DFT results

With HSE06 hybrid DFT, we obtain for tetragonal Al4IrNi2Pt (100) (I4mm) (4.1 Å film) a computed band gap of 0.00 eV.
Calculations on monoclinic CdPSb (100) (C2) (6.6 Å film) with DFT-LDA yield a computed band gap of 0.00 eV.
Calculations on rhombohedral AgCl3Mg (R-3) with r²SCAN-L yield a computed band gap of 3.35 eV.
Calculations on L12 Ag3In with sX-LDA yield a computed band gap of 0.00 eV.
With r2SCAN meta-GGA, we obtain for monoclinic PtSeTe (010) (C2/m) (6.0 Å film) a computed band gap of 0.00 eV.
Calculations on La4Y4SnGe3O2 (Amm2) with r2SCAN meta-GGA yield a computed band gap of 0.00 eV.
Calculations on tetragonal SbSiTi (P4/nmm) with vdW-DF-cx yield a computed band gap of 0.00 eV.
Calculations on monoclinic Cd5S2SeTe2 (010) (Cm) (8.7 Å film) with HSE06 hybrid DFT yield a computed band gap of 2.27 eV.
Calculations on tetragonal AgAuSc (110) (P4/mmm) (7.4 Å film) with HSE06 hybrid DFT yield a computed band gap of 0.00 eV.
With r2SCAN meta-GGA, we obtain for monoclinic Au2Ba8P (100) (C2/m) (19.9 Å film) a computed band gap of 0.00 eV.
With HSE06 hybrid DFT, we obtain for the (100) surface of Ba2Au (I4/mcm) (3.9 Å film) a computed band gap of 0.00 eV.
Calculations on orthorhombic gold dichloride (Cmce) with HSE06+D3(BJ) yield a computed band gap of 0.00 eV.
Calculations on monoclinic Cd2K2SSeTe (Cm) with DD-RSH-CAM yield a computed band gap of 2.69 eV.
With HISS, we obtain for the (110) surface of Sc2IrCo (Fm-3m) (11.1 Å film) a computed band gap of 0.00 eV.
Calculations on tetragonal GaIr2Ti (100) (I4/mmm) (4.1 Å film) with HSE06 hybrid DFT yield a computed band gap of 0.00 eV.
With sX-LDA, we obtain for triclinic AsCuO2 (P-1) a computed band gap of 2.60 eV.
Calculations on tetragonal Al4V5 (110) (I4/mmm) (6.1 Å film) with HSE06 hybrid DFT yield a computed band gap of 0.00 eV.
Calculations on trigonal MoTa3W2 (11-20) (P3m1) (9.1 Å film) with rev-vdW-DF2 yield a computed band gap of 0.00 eV.
With HSE06 hybrid DFT, we obtain for tetragonal AlN3Sc2 (I4/mmm) a computed band gap of 1.31 eV.
With sX-LDA, we obtain for a sheet of Hf2Pt2S3Se5 (Cm) (2 layers) a computed band gap of 0.77 eV.
Calculations on monoclinic CrF4Na2 (P21/c) with HSE06 hybrid DFT yield a computed band gap of 3.56 eV.
With HSE06 hybrid DFT, we obtain for monoclinic AuBaBiPtSb (P21/m) a computed band gap of 0.00 eV.
Calculations on a sheet of ScI3 (R-3) (4 layers) with HISS yield a computed band gap of 3.69 eV.
With r2SCAN meta-GGA, we obtain for the (11-20) surface of MgLa2HfO6 (R-3) (5.7 Å film) a computed band gap of 4.08 eV.